Calculated properties

Crystal  Symmetry  Theory  Net magnetic moment [μB per atom]
Cu2TiO6Se  No. 2  r2SCAN+rVV10  0.0